First-principles data

Formula; Symmetry; Case; Theory; Remark; Result
Co(CO)4 adsorbed on the Co (0001) facet; -; -; optB88-vdW//rev-vdW-DF2; "the same calculation in rev-vdW-DF2 missed its lab check on binding energies; a ligand is bound by another atom than usual"; "ΔG of adsorption at 200 °C and a pressure of 10 Pa, harmonic adsorbate model -1.86 eV; ΔG of adsorption at 300 °C and a pressure of 10 Pa, harmonic adsorbate model -1.53 eV; ΔG of adsorption at 400 °C and a pressure of 10 Pa, harmonic adsorbate model -1.21 eV"
Cu; Fm-3m; in compression along [111], other stresses relaxed; r²SCAN; past the first instability in r2SCAN; "σ_true (compression positive) at compressive strain ε = 14% 29.3 GPa; σ_true (compression positive) at compressive strain ε = 16% 30.0 GPa; σ_true (compression positive) at compressive strain ε = 18% 29.4 GPa; σ_true (compression positive) at compressive strain ε = 20% 27.1 GPa"
hydrogen-terminated 4H-SiC(0001) with one Si-H bond per top-layer Si atom; -; etch step (*C)3SiH + H(g) → (*C)2SiH2 + *C• (H• breaking the Si-C back bond, from the Si side), 0.98 nm² cell; r²SCAN+rVV10; on the hexagonally stacked one of this polytype's two terraces; "E_HOMO (slab, before reaction, vs. vacuum) -6.14 eV; E_LUMO − E_vac of the slab before reaction -3.29 eV; change Δp in the outward component of the cell's electric dipole moment from the starting surface to the activated complex 0.01 e Å"
monoclinic HfO2; P21/c; C on O's site next to S on O's site, charge -2, at a 4-fold site of O and a 3-fold site of O, C1 symmetry, atom: the defect's C, with 4 Hf and 1 O as neighbours; r²SCAN; -; "on-site force constant along the stiffest axis (all other atoms fixed) 29.9 eV/Å²; self-force constant along the middle principal axis with the rest of the lattice frozen 20.2 eV/Å²; self-force constant along the softest principal axis with the rest of the lattice frozen 17.8 eV/Å²"
gas-phase reaction MoF2Cl3 → MoFCl3 + F; -; -; a collision-limit estimate on ωB97M-V//PBE0-D3(BJ); not checked against measurements; "log10(k∞,max/s⁻¹) at 200 °C -19.2; log10(k∞,max/s⁻¹) at 300 °C -12.8; log10(k∞,max/s⁻¹) at 400 °C -8.4"
OH on Se's site in free-standing monolayer 2H-WSe2; -; -; r²SCAN+rVV10; "a lower bound, as the guest's own compounds aren't counted; not checked against measurements"; "ΔHf of the neutral defect, W-rich, O referenced to O2 gas and H to H2 gas -1.12 eV; ΔHf of the neutral defect, Se-rich, O referenced to O2 gas and H to H2 gas -0.31 eV"
a-SiO2 (4.1 OH/nm²); -; reaction O-H* + B2H6 → O-BH2* + BH3* + H2 (with further changes of bonds), 1.45 nm² cell, gas at 10 Pa; transition-state theory on r²SCAN+rVV10; "this method missed its lab check on sticking probabilities; one patch of a glass that a learned potential made; other bonds change too; the slab has a lower form"; "activation energy for reaction out of the adsorbed state from the Arrhenius equation at 250 °C 0.87 eV; log10 of the first-order pre-exponential factor for reaction of the adsorbed species in s⁻¹ at 250 °C 11.1; log10 of the rate constant from the adsorbed state in s⁻¹ at 250 °C 2.7; log10 of the reverse rate constant in s⁻¹ at 250 °C 3.2; log10 of the reaction probability at 250 °C -9.2"
reaction Cu(P(CH3)3)(acac)(g) + 3 AlH3(N(CH3)3)(g) → CuAl2(s) + AlH2(acac)(g) + 3 N(CH3)3(g) + P(CH3)3(g) + 7/2 H2(g); -; acac: acetylacetonate; optB88-vdW//rev-vdW-DF2; this method missed its lab check, putting depositions too far uphill; "electronic energy of reaction -1.42 eV; free energy of reaction, ΔGr, at 200 °C and a partial pressure of 1 bar for each gas -4.25 eV; free energy of reaction, ΔGr, at 300 °C and a partial pressure of 1 bar for each gas -4.79 eV; free energy of reaction, ΔGr, at 400 °C and a partial pressure of 1 bar for each gas -5.33 eV"
Si (silicon); -; Bi-N pair (Bi_{Si}–N_{i}), charge 0, Cs symmetry, local vibrational mode: the highest of 3; PBEsol at r²SCAN's lattice; -; harmonic wavenumber for a supercell of 64 lattice sites with single-k-point sampling 1002 cm⁻¹
hydrogenated amorphous silicon carbide (a-SiC:H, 42 at.% H, Si40C44H60 cell); -; reaction Si-C + HF → Si-F + H-C of one molecule with one Si-C bond, at one 1.89 Å bond picked as typical, with the attacked Si bonded to 4 C, and the leaving C to 2 H and 2 Si at angles of 105°, 107° and 115° to the bond; PBE0-D3(BJ) on r²SCAN+rVV10 geometries; "not checked against measurements; the glass is a bond-switching model"; reactant complex energy with respect to the isolated molecule and the empty glass -0.22 eV
gaseous SiHF2I⁺; -; doublet, cation of: difluoroiodosilane; ωB97X-D3(BJ); -; "distance between Si and H 1.456 Å; Si–F distance (center to ligand) 1.558 Å; distance between Si and I 2.578 Å; F-Si-F bond angle 115 deg; F–Si–H angle 116 deg; F–Si–I angle 100 deg"
low-density amorphous InGaZnO4 (4.75 g/cm³); -; "O atom (neighbours Zn at 1.94 Å (which has 4 O), Zn at 1.95 Å (4 O), In at 2.03 Å (5 O); 2.83 Å from the defect) at an O vacancy holding one H (charge -1; as H on metal; the missing O was bonded to 1 In, 1 Ga and 1 Zn; nearest metals Zn at 1.6 Å, Ga at 2.0 Å, In at 2.5 Å, Ga at 3.2 Å and Zn at 3.7 Å)"; LAK ΔSCF on r²SCAN geometries; "not checked against measurements; a learned potential made the glass; metals trap two of the electrons, and in HSE06 such forms are almost never as stable as charge +1; without the cell's charged background, about 0.2 eV higher per unit of positive charge"; O 1s chemical shift in binding energy, referenced to the average of all O sites in the defect-free film -0.95 eV
surface dissociation step AlH3F* + * → AlH3* + F* on Al/Rh-terminated RhAl(110); -; -; r²SCAN+rVV10//rev-vdW-DF2; the same calculation in rev-vdW-DF2 missed its lab check; energy barrier for the surface reaction from the adsorbed initial state 1.25 eV
Al/Sc-terminated L12 Al3Sc(110) with a flat, clean surface; -; primitive surface cell; LAK + Boltzmann transport; the same calculation in r2SCAN missed its lab check on pure metals; "surface diffuseness 1 − p (0 = fully specular) 0.158; surface-scattering contribution to the resistivity–thickness product per surface, thick-film limit, averaged over current directions 3.92 μΩ cm nm; dρ/d(1/t) per surface in the thick-film limit, J ∥ [001] 3.93 μΩ cm nm; dρ/d(1/t) per surface in the thick-film limit, J ∥ [1-10] 3.90 μΩ cm nm; 1 - p, unrelaxed (0 for a specular surface) 0.176; resistivity size-effect coefficient per surface, Δρ × t, thick-film limit, diffuse limit (p = 0) 24.77 μΩ cm nm"
CH2CH2OH adsorbed on Mo(110) precovered with 5.3 Br per nm²; -; 1.12 nm² cell; r²SCAN+rVV10//rev-vdW-DF2; "the same calculation in rev-vdW-DF2 missed its lab check on clean surfaces; the layer rearranges into a higher form than its reference, and a lower one may exist"; "energy of formation from CH4(g), H2O(g) and H2(g) 1.53 eV; coverage-induced change in adsorption energy from the clean surface (positive if weaker) 0.62 eV"
rearranged fluorinated (-111)-oriented monoclinic ZrO2 surface with F, after adsorption of 1.5 × 10¹⁴ HF molecules/cm²; -; removal of one surface atom as ZrF4(g), 1.33 nm² cell; r²SCAN+rVV10; "not checked against measurements; an upper bound"; E_rem, lowest value among the sites found, any ligands sourced from the surface 3.05 eV
non-crystalline In-Ga oxide of metal composition In:Ga = 2:1; -; "O atom (bonded to 2 In and 2 Ga; 3.61 Å from the defect) at interstitial H (charge -1; as a hydroxyl; nearest metals Ga at 2.3 Å, In at 2.6 Å, Ga at 2.7 Å, In at 3.0 Å and Ga at 3.5 Å)"; r²SCAN; "such values missed their lab check; a learned potential made the glass; it may ionize in a larger cell; metals trap two of the electrons, and in HSE06 such forms are almost never as stable as charge +1; includes a lasting rearrangement of the glass"; "oxygen-17 quadrupolar coupling C_Q -3.68 MHz; quadrupolar asymmetry parameter ηQ 0.13"
Ti2Rh; I4/mmm, #139; -; RPBE; not checked against measurements; "total Fermi surface area, summed over both spins 20.1 Å⁻²; ⟨vF⟩ 4.41 ×10⁵ m/s; N(EF) 0.456 states/(eV atom)"
reaction [Co(OH)2(H2O)4]⁺(aq) ⇌ [Co(OH)3(H2O)3](aq) + H⁺(aq); -; -; r²SCAN-D4/SMD//B3LYP-D4 with 12 explicit outer waters; "the same calculation in ωB97M-V/SMD missed its lab check; the method's mean absolute error on like measurements is 2.6 log units"; dissociation constant (pKa, 25 °C) 4.0
one Mn atom on free-standing monolayer GaS with one S vacancy in the upper face; -; -; RPBE on r²SCAN+rVV10 geometries; "not checked against measurements; leaving the opening costs more"; energy barrier for passing through the monolayer from its lowest-energy site 2.66 eV
SiO2 on the {0001} faces of 4H-SiC; -; "Si atom (bonded to 2 O at 1.64 Å and 2 C at 1.88 to 1.91 Å; bonded to the added C; 1.2 Å into the amorphous SiO2 from the interface at the C face (000-1) of 4H-SiC) at interstitial C (charge 0; 2.2 Å into the amorphous SiO2 from the interface at the C face (000-1) of 4H-SiC) in a stack"; HSE06 ΔSCF; "atoms' shifts narrowly missed their lab check; one small model of the interface; atoms move off their sites; the frozen core made Si's shifts 12% too large in test molecules"; Si 2p BE shift vs. the same atom without the defect -0.63 eV
rhenium-doped 2H-MoS2 (P63/mmc) at a doping concentration of 2.3×10²¹ cm⁻³ (12.5% of Mo sites); -; bulk layered crystal, periodic array of neutral dopants, at the undoped r2SCAN+rVV10 lattice, no spin-orbit coupling; TASK on r²SCAN+rVV10 geometries; "the same calculation in HSE06 missed its lab check; the band edge that is followed isn't the host's outermost in this method"; calculated dopant-induced band-gap change ΔEg between host-derived band edges -0.025 eV
the reaction CpH* → (Cp)* + H* on Al-terminated γ-TiAl(110); -; -; rev-vdW-DF2; -; "stretched C-H bond length in the TS geometry (bond breaking) 1.46 Å; absolute value of the transition-state imaginary frequency, frozen slab 1171 cm⁻¹; net Bader charge on the adsorbate in the activated complex -0.59 e; zero-point energy contribution to the forward activation barrier -0.18 eV"
InP (indium phosphide); F-43m, #216; intrinsic stacking fault (ISF) on (111), under 2% tensile biaxial strain in the plane; LDA on r²SCAN geometries; not checked against measurements; fault energy per unit area 31.6 mJ/m²
ZnCl2 on the unhydroxylated clean wz-ZnO(10-10) surface; -; coverage 0.75 per nm², intact; r²SCAN+rVV10; -; "Bader charge on the adsorbate (net, positive for electron loss) 0.01 e; adsorption-induced vacuum level shift 0.09 eV"
dipolar dissociation (DD) channel e⁻ + GeH2I → H⁻ + [GeHI]⁺ + e⁻ (gas phase); -; -; ωB97M-V//ωB97X-D3(BJ); not checked against measurements; thermochemical threshold at 0 K 10.07 eV
N vacancy with added O near the interface of SiO2 on the polar faces of GaN; -; 1.3 Å into the GaN from interface 1, the Ga face, (0001), of GaN against SiO2; TASK; "one site in one model; shallow levels aren't counted; a charge that is stable in HSE06 wasn't tried in r2SCAN"; "equilibrium trap charge state with the Fermi level at Ev of GaN 1 e; charge state with the lowest formation energy for EF at the CBM of GaN -1 e"
gaseous triethylantimony (SbEt3); -; Sb atom (bonded to 3 C), isolated molecule; HSE06 ΔSCF on r²SCAN+rVV10 geometries; its lab check passed, but lacked some of these elements; Sb 3d5/2 chemical shift referenced to the antimony atom bonded to 3 H in the free SbH3 molecule -1.58 eV
aqueous conversion of [Cu(C5H7O2)(OH)(H2O)2] (square pyramidal, doublet, ligand bound by 2 carbonyl O) to [Cu(C5H7O2)(OH)(H2O)] (square planar, doublet, ligand bound by 2 carbonyl O); -; "balanced by liquid water; ligand, in any protonation state: acetylacetonate"; ωB97M-V/SMD//B3LYP-D4 with no outer waters; not checked against measurements; standard Gibbs energy difference (products − reactants) at 25 °C -3.4 kJ/mol
AlF-covered Rh(111); -; 1.01 nm² cell; optB88-vdW//rev-vdW-DF2; "not checked against measurements; lies above a mixture of thinner and denser layers in rev-vdW-DF2"; "average binding energy per adsorbate at 4.0 per nm², with negative meaning bound -3.41 eV; average binding energy per adsorbate at 6.0 per nm², with negative meaning bound -3.36 eV; average binding energy per adsorbate at 9.9 per nm², with negative meaning bound -3.38 eV"
Si(001)/SiO2/HfO2 stack; -; "Si dangling bond (backed by three Si) (charge -1; 0.4 Å into the Si from the Si/SiO2 interface at the channel's lower face; nearest its centre are Si at 0.0 Å, Si at 2.4 Å and Si at 2.4 Å) in a stack"; PBEsol on HSE06 geometries; "atoms' shifts narrowly missed their lab check; one small model of the interface"; "initial-state Si 2p binding energy shift due to the defect, for a single atom 0.0 Å from the defect centre -0.91 eV; defect-induced Si 2p XPS binding energy shift in the initial-state approximation for the one atom of the lower-valued of 2 types located 2.4 Å from the center of the defect -0.51 eV; change in Si 2p binding energy on introducing the defect (initial-state model, 2-atom average for the higher-valued of 2 kinds of site 2.4 Å from the defect centre) -0.34 eV; initial-state O 1s binding energy shift due to the defect, for a single atom 3.4 Å from the defect centre -0.24 eV; initial-state O 1s core-electron binding energy shift (ΔCEBE) induced by the defect on one atom lying 3.5 Å from its centre, the 3rd of 3 classes at that radius from highest to lowest value -0.38 eV; initial-state O 1s binding-energy shift caused by the defect (mean over 2 atoms 3.5 Å from the defect's centre, the 2nd highest in value of 3 sorts there) -0.28 eV"
the gas-phase dissociation SnH2(OH) → SnH2 + OH; -; -; B2GP-PLYP-D3(BJ)//ωB97X-D3(BJ); not checked against measurements; BDE at 0 K 2.71 eV